First-principles data

Ga2AlAs3 [Imm2], -1.5% biaxial strain in the (001) plane
functional: PBE+D3(BJ)
calculated E_gap: 1.02 eV

ordered Sn0.5Ge0.5Te [Pm, #6]
functional: HSE06
remark: doubtful: the step to a band edge, which was taken from another method's bands, may not hold here
calculated E_gap: 0.53 eV

ordered In0.5Ga0.5S0.5Te0.5 [Fmmm, #69], at 3 GPa
functional: r²SCAN
calculated E_gap: 0.00 eV

ordered HfSi0.5Ge1.5N4 [Cm, #8]
functional: HSE06@PBE
calculated E_gap: 2.35 eV